The reaction RuCp2 → C10H9Ru* + H* (by C-H scission; RuCp2 = bis(cyclopentadienyl)ruthenium) at a full inhibitor layer of butylphosphonic acid (bound by BuPO3H2 → PC4H10O3* + ½ H2; 5.7 per nm²), less one molecule per cell, on bare Ru(0001) (1.57 nm² cell, gas at 10 Pa) was studied in transition-state theory on r2SCAN+rVV10 (remark: not checked against measurements; an unconfirmed saddle; the reference layer relaxed to a lower form; the top may be a constrained point on the way into the layer; with estimated vibrations), where its Arrhenius activation energy E_a with the adsorbed state as initial state, T = 250 °C equals 1.76 eV, its log10 of the pre-exponential factor for the reaction from the adsorbed state in s⁻¹ at 250 °C equals 12.1, its log10 of the first-order rate constant for reaction of the adsorbed species, in s⁻¹, at 250 °C equals -4.9, its base-10 logarithm of the reverse rate coefficient in s⁻¹ at 250 °C equals 10.4 and its log10 of the reaction probability per surface collision at 250 °C equals -17.2. Within rev-vdW-DF2, MoO(OH)Br2* + H* -> MoOBr2* + H2O* on Mo (111) (remark: this method puts whole depositions too far uphill) is found to have a reaction energy at infinite separation of the adsorbed species of 0.79 eV. Within RPBE//rev-vdW-DF2, the ligand dissociation step Al(N(CH3)2)(C2H5)_ads → Al(C2H5)_ads + N(CH3)2_ads on the Al-terminated Al3Ta(110) slab is found to have an E_TS − E_IS, with the adsorbed reactant as initial state of 0.85 eV. An O atom (bonded to 1 In, 1 Ga and 1 Zn at 1.86 to 2.21 Å) in amorphous InGaZnO4 (defect-free, quenched sample 4) was studied in r2SCAN with semicore states (remark: such values missed their lab check; a learned potential made the glass), where its ¹⁷O C_Q equals -3.01 MHz. Interstitial He at the intrinsic stacking fault on (111) in BN (F-43m) (charge 0) was studied in r²SCAN, where its Bader charge on He at the most stable fault site equals -0.08 e, its d_NN(He), lowest-energy fault site equals 1.673 Å, its net atomic charge of He from Bader analysis, far from the fault equals -0.09 e, its d_NN(He) far from the fault equals 1.621 Å and its relaxation volume Ω_rel in the bulk-like region distant from the fault equals 4.1 Å3. Within ωB97M(2)//PBE0-D3(BJ), the gas-phase reaction Te(tBu)2 → TeH(tBu) + Me2C=CH2 (remark: not checked against measurements) is found to have a ΔH_298K for the reaction of 77.5 kJ/mol. Within ωB97M-V//ωB97X-D3(BJ), the gas-phase dissociative ionization e⁻ + BiMe2 → BiMe⁺ + CH3 + 2 e⁻ (remark: not checked against measurements) is found to have a 0 K thermochemical limit for the reaction of 9.22 eV. Ruddlesden-Popper Sr4Ti3O10 ((001) film clamped to the lattice of SrMoO3, space group Aea2, the ideal Ruddlesden-Popper cell's axes a ≤ b) was studied in r2SCAN+rVV10 (remark: not checked against measurements; its symmetry isn't settled), where its average a-axis polar displacement of titanium atoms equals 0.076 Å, its mean Ti polar displacement ⟨u_b⟩ equals 0.076 Å and its mean polar off-centring of titanium along the c axis equals 0.000 Å.